DFT results

Crystal & Symmetry & Case & Method & Remark & Result & lab value \\
\hline
orthorhombic PbCs$_{2}$Te$_{2}$ & Ibam, #72 & -1.2% biaxial strain parallel to (001) & PET-MAD-S 1.6 (machine-learned potential) & - & elastic strain energy 1.377 meV atom⁻¹; average in-plane normal stress (+ tensile, − compressive) -0.361 GPa & - \\
trigonal Si$_{5}$Ge$_{6}$C & P3m1, #156 & - & PBEsol & - & optical reflectivity at a wavelength of 589 nm 42.67 %; index of refraction n for 589 nm light 4.670; 589 nm extinction coefficient 0.660; index of refraction n for 193 nm light 0.871; 193 nm extinction coefficient 2.664 & - \\
trigonal HfIn$_{2}$Cl$_{6}$ & P-3m1, #164 & - & SCAN+rVV10 & - & volume 26.8 Å3/atom & - \\
cubic AuNi$_{4}$Ti & F-43m, #216 & P = 10 GPa & CHGNet 0.3.0 (machine-learned potential) & - & volume 11.9 Å3/atom & - \\
tetragonal Co$_{8}$Cr & I4/mmm, #139 & +2.4% strain along the [100] axis, no transverse cell relaxation & PBEsol & doubtful & mean nearest-neighbour distance 2.451 Å; minimum first-shell distance around Co 2.448 Å; longest Co–X distance (X = first-shell neighbor) 2.513 Å & - \\
orthorhombic Fe$_{2}$CrMgB$_{4}$ & Pmmm, #47 & - & r²SCAN & doubtful: it includes the strain energy of another functional's geometry & E$_{form}$ -0.20 eV/atom & - \\
monoclinic TiCsSe$_{2}$ & C2/c, #15 & (100) in-plane biaxial strain of -3%, no out-of-plane cell relaxation & HSE06 & - & average electron effective mass 1.76 mₑ & - \\
tetragonal Mn$_{3}$TaZr$_{2}$ & P4/mmm, #123 & - & PBEsol & - & volume 14.9 Å3/atom & - \\
CuTaF6 & P42/mcm & - & r²SCAN & - & C33 70.73 GPa; C44 7.64 GPa; Hill-averaged Poisson ratio 0.406; polycrystalline longitudinal sound velocity 3.395 km/s; isotropic aggregate V$_{S}$ 1.348 km/s; elastic Debye temperature θ$_{D}$ 195.4 K & - \\
orthorhombic CuNi$_{2}$Ca$_{2}$ & Immm, #71 & - & r²SCAN & - & volume 18.2 Å3/atom & - \\
orthorhombic AlMn & Imma, #74 & in the ferromagnetic phase & r²SCAN & - & electronic density of states near the Fermi level (within about 0.4 eV) 0.651 states/eV per atom; spin polarisation near the Fermi level 2.04 %; largest local magnetic moment (spin contribution) 2.719 μB & AlMn (τ, P4/mmm): ordered moment 1.94 μB (for Mn) \\
tetragonal ZnAuPtNi & P4/mmm, #123 & in the ferromagnetic phase & LAK & doubtful: it includes the strain energy of another functional's geometry & E$_{form}$ -0.19 eV/atom & - \\
SiTe & Cmc21 & started as P21 & HSE06 & - & theoretical E$_{g}$ 1.02 eV & SiTe (amorphous): optical gap 1.24 eV (mobility edge to mobility edge transition, pump-probe reflectivity) \\
FeCo5 & Cmmm & - & LDA & doubtful: it includes the strain energy of another functional's geometry & E$_{form}$ 0.08 eV/atom & - \\
orthorhombic W$_{2}$ZrHfSi$_{2}$ & Amm2, #38 & - & r²SCAN & - & E$_{form}$ -0.10 eV/atom & - \\
UNi5 & F-43m & +1.5% biaxial strain in the (111) plane & PET-OMat-S (machine-learned potential) & - & volume 13.1 Å3/atom & - \\
In3S & Imm2 & - & vdW-DF3-opt2 & - & theoretical E$_{g}$ 0.00 eV & - \\
AlBN2 & P21/m & - & LDA & - & electronic density of states near the Fermi level (within about 0.2 eV) 0.175 states/eV per atom & - \\
rhombohedral Fe$_{2}$CuIO$_{6}$ & R3, #146 & - & CHGNet 0.3.0 (machine-learned potential) & not the ground state & wavenumber of the lowest-lying optical phonon at the Brillouin zone centre (negative if imaginary) -106.6 1/cm & - \\
orthorhombic Ni$_{3}$Co$_{3}$FeMn & Cccm, #66 & - & PBEsol & - & volume 10.6 Å3/atom & - \\
InGaAlSb3 & I4mm & - & r²SCAN & - & mass per unit volume 5.870 g cm⁻³; mean nearest-neighbour distance 2.748 Å; a-axis lattice constant 3.924 Å; lattice parameter c 21.19 Å; average nearest-neighbor distance at the 5-coordinate Sb site 2.860 Å & - \\
tetragonal HfCaN$_{2}$ & P4/nmm, #129 & - & MS2 & - & E$_{form}$ -1.40 eV/atom & - \\
Pd5Al3 & Cmmm & - & HSE06 & doubtful: it includes the strain energy of another functional's geometry & E$_{form}$ -1.01 eV/atom & - \\
rhombohedral TiLiNaTeO$_{6}$ & R3, #146 & - & HSE06 & - & volume 12.1 Å3/atom & - \\